First-principles data

MoFe4 in I4/m, V_Fe[0] center, calculated in a cell of 25 atoms; r2SCAN (remark: doubtful); mean density of states in a window of roughly ±0.4 eV centred on E_F 0.633 states/eV per atom; spin polarisation of the electronic states near the Fermi level -8.94 %; total spin magnetic moment of the cell 42.51 μB; largest atomic spin magnetic moment 2.622 μB
VZrCN in R-3m, Zr_V[0] center, calculated in a cell of 32 atoms; r2SCAN; mean density of states in a window of roughly ±0.4 eV centred on E_F 0.390 states/eV per atom